Computed values

Formula	Case	Theory	Remark	Result
bare monoclinic-phase HfO$_{2}$ (001) substrate	C atom (bonded to 3 H and C; 2.1 Å above the adsorbate-free surface's top heavy atom; one of 2 alike) of intact adsorbed AlEt3, surface coverage 0.95 nm⁻²	r²SCAN ΔSCF on r²SCAN+rVV10 geometries	not checked against measurements; the surface is metastable, as it has a lower form; at best metastable, as a reacted form is lower	E$_{B}$(C 1s) − E$_{B}$(C 1s of C bonded to 3 H and C in gaseous AlEt3) -0.59 eV; initial-state contribution to the C 1s core-level shift relative to C bonded to 3 H and C in gaseous AlEt3 0.70 eV; final-state (screening) contribution to the C 1s binding-energy shift relative to C bonded to 3 H and C in gaseous AlEt3 -1.29 eV
dried amorphous SiO$_{2}$ substrate with exposed, strained silicon sites and 1.4 × 10¹⁴ free OH groups per cm²	C atom (bonded to H, 2 C and Ru; one of 5 alike) of intact adsorbed (2,4-dimethylpentadienyl)(ethylcyclopentadienyl)ruthenium, surface coverage 0.69 nm⁻²	PBEsol ΔSCF on r²SCAN+rVV10 geometries	not checked against measurements; one small patch, and a learned potential made the glass; the surface is metastable, as it has a lower form	core-level C 1s binding-energy shift (relative to C bonded to H, 2 C and Ru in gaseous Ru(EtCp)(dmpd), a mean over 5 such atoms) 1.85 eV
clean Cu(100)	C atom (bonded to O and Mo; one of 4 alike) of intact adsorbed Mo(CO)6, surface coverage 0.99 nm⁻²	PBEsol ΔSCF on r²SCAN+rVV10 geometries	not checked against measurements; at best metastable, as a reacted form is lower	C 1s core-level shift (work function of the adsorbate-free surface added) with respect to C bound to O and Mo in gaseous molybdenum hexacarbonyl -2.52 eV
bare, unpassivated amorphous Al$_{2}$O$_{3}$	C atom (bonded to O and 2 C) of intact adsorbed acetylacetone (enol), surface coverage 0.90 nm⁻²	HSE06 ΔSCF on r²SCAN+rVV10 geometries	not checked against measurements; one small patch, and a learned potential made the glass; at best metastable, as a reacted form is lower	C 1s CLS (ref. C in gas-phase acacH, bonded to O and 2 C, heavy-neighbour distances 1.31, 1.38 and 1.49 Å) -0.63 eV
SiO$_{2}$ on the basal planes of 4H-SiC	C atom (bonded to 4 Si at 1.87 to 2.01 Å; 2.9 Å from the defect's centre; 1.5 Å into the 4H-SiC from the interface at the Si face (0001) of 4H-SiC) at a C vacancy (charge 0; 3.8 Å into the 4H-SiC from the interface at the Si face (0001) of 4H-SiC) in a stack	HSE06 ΔSCF	atoms' shifts narrowly missed their lab check; one small model of the interface	C 1s BE shift vs. the same atom without the defect 0.16 eV
clean Ir(111)	C atom (in CH2O; bonded to 2 H and O, and to Ir of the surface) of the adsorbed product of the step OMe* → H2C=O* + H* (earlier: OMe is adsorbed alone), surface coverage 0.98 nm⁻²	RPBE ΔSCF on r²SCAN+rVV10 geometries	not checked against measurements; the product may have lower forms	core-level C 1s binding-energy shift (relative to C bonded to 3 H and O in gaseous MeOH, after adding the adsorbate-free surface's work function) -2.68 eV
beta-Si$_{3}$N$_{4}$ (0001) (clean surface)	C atom (in C2F2; bonded to C and F, and to Si of the surface) of reacted hexafluorobutadiene (split into C2F3 (on N and Si), C2F2 (on N and Si) and F (on Si)), surface coverage 0.67 nm⁻²	r²SCAN ΔSCF on r²SCAN+rVV10 geometries	not checked against measurements; the surface is metastable, as it has a lower form; other products may be lower	C 1s ΔBE relative to C bonded to 2 C and F in the isolated gas-phase C$_{4}$F$_{6}$ molecule -2.83 eV; initial-state part of the C 1s shift (relative to C bonded to 2 C and F in gaseous C4F6) -0.96 eV; final-state (screening) part of the C 1s shift (relative to C bonded to 2 C and F in gaseous C4F6) -1.87 eV
(-111)-oriented monoclinic ZrO$_{2}$ after surface hydroxylation (4.5 × 10¹⁴ OH/cm² in bridging sites)	C atom (bonded to 3 H and In, and to Zr of the surface) of intact adsorbed InMe3, surface coverage 0.75 nm⁻²	r²SCAN ΔSCF on r²SCAN+rVV10 geometries	not checked against measurements; a bond of the surface opens	C 1s BE shift relative to C coordinated to 3 H and one In in trimethylindium (TMI) vapor -1.26 eV; initial-state effect on the C 1s CLBE shift, referenced to C bonded to 3 H and In in InMe3 vapor 0.07 eV; ΔBE_FS(C 1s) vs. C bonded to 3 H and In in gas-phase In(CH3)3 -1.33 eV
Ru(0001) slab with an ordered (2×2) overlayer of O adatoms in threefold hcp positions (¼ monolayer)	C atom (bonded to H and 2 C, and to Ru of the surface; one of 4 alike) of intact adsorbed benzaldehyde, surface coverage 0.99 nm⁻²	r²SCAN ΔSCF on r²SCAN+rVV10 geometries	not checked against measurements; a bond of the surface opens	core-level C 1s binding-energy shift (relative to C bonded to H and 2 C in gaseous benzaldehyde, a mean over 4 such atoms, after adding the adsorbate-free surface's work function) -1.60 eV; initial-state part of the C 1s shift (relative to C bonded to H and 2 C in gaseous benzaldehyde, a mean over 4 such atoms, after adding the adsorbate-free surface's work function) 1.14 eV; final-state (screening) part of the C 1s shift (relative to C bonded to H and 2 C in gaseous benzaldehyde, a mean over 4 such atoms, after adding the adsorbate-free surface's work function) -2.74 eV